Crystal; Space group; System; Functional; Remark; Result
amorphous gallium zinc oxide with an atomic Ga:Zn ratio of 2:1; -; "O atom (bonded to 1 Ga and 2 Zn; to 1 Ga and 3 Zn without the defect; 2.90 Å from the defect) at an O vacancy holding two H (charge 0; as two H on metals; the missing O was bonded to 2 Ga and 1 Zn; nearest metals Ga at 1.7 Å, Zn at 1.8 Å, Ga at 2.1 Å, Ga at 3.0 Å and Ga at 3.3 Å)"; LAK on r2SCAN geometries; "such values missed their lab check; a learned potential made the glass"; C_Q(¹⁷O) 4.01 MHz
hydroxylated α-Al2O3(0001) with 5.1 terminal and 5.1 bridging OH per nm²; -; reaction O-H* + WF6 → O-WF5* + HF (first ligand exchange), computational cell spanning 1.37 nm^2; transition-state theory on rev-vdW-DF2//r2SCAN+rVV10; "r2SCAN+rVV10 missed its lab check on barriers; a lower path may exist"; "log_10 k(300 °C) for barrier crossing by the adsorbed reactant (k in s⁻¹) 7.1; log_10 k(400 °C) for barrier crossing by the adsorbed reactant (k in s⁻¹) 8.0"
ligand-exchange reaction (COD)Pt(CH3)2 + SiH2I2 → (COD)Pt(CH3)I + SiH2ICH3 in the gas phase; -; cod: 1,5-cyclooctadiene; ωB97M-V//ωB97X-D3(BJ); not checked against measurements; "heat of reaction ΔH at 298 K -84.9 kJ/mol; ΔG_rxn (100 °C, 1 bar) -87.4 kJ/mol; ΔG_rxn (200 °C, 1 bar) -87.9 kJ/mol; ΔG_rxn (300 °C, 1 bar) -88.4 kJ/mol; ΔG_rxn (400 °C, 1 bar) -88.8 kJ/mol"
C; Fd-3m; platinum substitutional, charge +2, atom: C with 3 C at 1.50 to 1.51 Å and 1 Pt at 1.85 Å, 1.9 Å from the defect; r2SCAN ΔSCF; "such values missed their lab check; one k-point can split like atoms by about 0.3 eV; less sure, as charge may have moved towards the hole"; "C 1s binding energy shift with respect to the pristine bulk 1.73 eV; final-state term of the C 1s CLS (referenced to the defect-free bulk) -0.53 eV"
(001)-oriented anatase TiO2/SiO2 superlattice; -; alternating 2 and 1 cation layers, stress-free, space group C2/c; r2SCAN+rVV10; not checked against measurements; "effective CN of Si atoms 5.8; max. Si displacement from ideal site 0.22 Å; max. O displacement from ideal site 0.47 Å"
inward diffusion of N at the Si-terminated (10-11) facet of the hexagonal phase of MoSi2; -; N overlayer of areal density 5.6 nm⁻² (4 atoms per cell), most weakly held atom penetrating from its optimal site no more than 2.15 Å beneath the surface to its optimal site 2.15 to 4.3 Å beneath it, remainder left adsorbed; RPBE + harmonic transition-state theory on rescaled rev-vdW-DF2 geometries and vibrations; "not checked against measurements; the layer reconstructs the surface, and other reconstructions may be lower; metastable, as a structure with another adatom moved lies lower; a lower route may have been missed"; "common logarithm of the first-order rate constant (s⁻¹) at 200 °C -10.5; common logarithm of the first-order rate constant (s⁻¹) at 300 °C -6.4; common logarithm of the first-order rate constant (s⁻¹) at 400 °C -3.5"
amorphous In-Ga oxide (In:Ga = 1:1); -; O atom (bonded to 1 In and 2 Ga at 1.81 to 2.18 Å), defect-free, quenched sample 5; DFT-r2SCAN; "such values missed their lab check; a learned potential made the glass"; "C_Q(¹⁷O) 4.56 MHz; asymmetry parameter η of the electric field gradient tensor 0.45"
NbB2; P6/mmm; O trapped at a vacancy of Nb, O in 2-fold B coordination; r2SCAN+rVV10 on rescaled r2SCAN geometries; "not checked against measurements; the real crystal is probably full of vacancies, unlike this ideal one"; "interstitial O–vacancy binding energy without zero-point correction (positive = attractive) 1.29 eV; Eb(O–vacancy) for interstitial O (positive = bound, incl. r²SCAN ZPE) 1.31 eV"
α-cristobalite SiO2(101) surface with 4.9 single silanol groups per nm²; -; "loss peak (mostly the O-H stretch of weakly hydrogen-bonded OH bonded to Si; the lower in wavenumber of 2 such) in the infrared difference spectrum (after less before, reacting groups only, field normal to the surface, 20 cm-1 line width) of the step O-H* + InMe3 → O-InMe2* + CH4, slab model with a cell area of 1.6 nm²"; r2SCAN+rVV10; "such values missed their lab check in r2SCAN+rVV10; the product may have lower forms"; harmonic vibrational wavenumber ν̃ 3697 cm⁻¹
hexagonal GaN; -; pair made of an interstitial beryllium atom and iron at the gallium position, lowest-energy configuration for each charge state; DFT-HSE06; not checked against measurements; "formation energy change ΔE_form at the VBM for defect charge +1 and a -1.5% hydrostatic change in cell volume 134 meV; formation energy change ΔE_form at the VBM for defect charge +1 and a +1.5% hydrostatic change in cell volume -131 meV; E_form(ε_biax = -2%) − E_form(ε_biax = 0), (001) plane, q = +1, EF = EV 179 meV; E_form(ε_biax = +2%) − E_form(ε_biax = 0), (001) plane, q = +1, EF = EV -61 meV; formation energy at -1% strain under [100] uniaxial stress relative to the unstrained crystal, charge state +1, energetically most favourable orientation, Fermi level at the valence band maximum 66 meV; formation energy at +1% strain under [100] uniaxial stress relative to the unstrained crystal, charge state +1, energetically most favourable orientation, Fermi level at the valence band maximum 2 meV"
Hf at the bcc Mo Σ9 (114)[1-10] symmetric tilt GB; -; area per solute atom of 0.84 nm²; DFT-r2SCAN; this method missed its lab check; ΔE_seg for the most stable segregation site, bulk Mo substitutional reference (negative = attractive) -1.27 eV
bilayer of SnSSe (Se-Sn-S from the bottom) on SnSe2 in AbC BaC stacking; -; stacking listed bottom to top, anions in uppercase, layers strained to a common in-plane lattice constant; optB86b-vdW; not checked against measurements; "electrostatic potential difference (vacuum above minus vacuum below) -354.5 mV; interlayer shear mode of rigid layers 18.0 cm⁻¹; rigid-layer LBM frequency 27.8 cm⁻¹"